Calculated properties

Task: estimate the PBE+D3 result for pyrophanite (manganese(II) titanate) (remark: D3 may have made this false).
Answer: highest phonon at Γ with LO-TO splitting 664 cm⁻¹

Task: estimate the r²SCANh result for rock-salt SrS (Fm-3m).
Answer: highest phonon at Γ with LO-TO splitting 292 cm⁻¹ and LO phonon at Γ 292 cm⁻¹
When it is measured, the zone-centre LO phonon is 284 cm⁻¹ (NaCl type).

Q: What does RPBE give for vanadium aluminium carbide MAX phase (P6₃/mmc) (remark: the same as without the splitting, since it is a metal in RPBE)?
A: The highest phonon at Γ with LO-TO splitting is 682 cm⁻¹.

Task: estimate the r²SCAN0 result for xenotime yttrium orthophosphate (I4₁/amd).
Answer: highest phonon at Γ with LO-TO splitting 1229 cm⁻¹

Q: What does HSE06+D3 give for cubic SrF2 (Fm-3m)?
A: The highest phonon at Γ with LO-TO splitting is 394 cm⁻¹ and the LO phonon at Γ is 394 cm⁻¹.
Measurements on SrF2 (Fm-3m) find a zone-centre LO phonon of 391 cm⁻¹ (fluorite, F1u mode, infrared).

Task: estimate the r²SCAN0 result for normal spinel magnesium aluminum oxide.
Answer: highest phonon at Γ with LO-TO splitting 884 cm⁻¹

Task: estimate the r²SCAN+D3 result for PbF2 (Fm-3m).
Answer: highest phonon at Γ with LO-TO splitting 331 cm⁻¹ and LO phonon at Γ 331 cm⁻¹
Experiment gives it a zone-centre LO phonon of 338 cm⁻¹ (fluorite, 298 K).

Q: What does PBE give for ZnWO4 (P2/c)?
A: The highest phonon at Γ with LO-TO splitting is 861 cm⁻¹.

Task: estimate the revPBE result for dilithium hexafluorozirconate (Li₂ZrF₆) (P-31m).
Answer: highest phonon at Γ with LO-TO splitting 580 cm⁻¹

Q: What does RPBE give for AlCTi₂ MAX phase (remark: the same as without the splitting, since it is a metal in RPBE)?
A: The highest phonon at Γ with LO-TO splitting is 628 cm⁻¹.

Task: estimate the RPBE result for calcium difluoride (CaF₂) (Fm-3m).
Answer: highest phonon at Γ with LO-TO splitting 430 cm⁻¹ and LO phonon at Γ 430 cm⁻¹
In experiments on it, the zone-centre LO phonon is 472 cm⁻¹ (fluorite, 80 K).

Q: What does r²SCAN+U, harmonic give for delafossite copper(I) chromite (remark: with Born charges and ε∞ in PBEsol+U)?
A: The highest phonon at Γ with LO-TO splitting is 744 cm⁻¹.

Task: estimate the r²SCAN+rVV10 result for alpha-sodium tetrathioantimonate.
Answer: highest phonon at Γ with LO-TO splitting 404 cm⁻¹

Q: What does HSEsol give for monoclinic gallium sesquisulfide (Cc)?
A: The highest phonon at Γ with LO-TO splitting is 443 cm⁻¹.
As measured, Ga2S3 (γ, F-43m) has a zone-centre LO phonon of 10.8 THz (298 K, infrared reflectivity).

Q: What does PET-OMAD, harmonic, on a structure that the potential relaxed and DFT didn't give for germanium (Ge) (remark: the same as without the splitting, since it has no polar mode)?
A: The highest phonon at Γ with LO-TO splitting is 284 cm⁻¹.
In experiments on it, the zone-centre LO phonon is 9 THz (cubic).

Task: estimate the MS2 result for NaCl-type indium(II) telluride (remark: the same as without the splitting, since it is a metal in MS2).
Answer: highest phonon at Γ with LO-TO splitting 91.6 cm⁻¹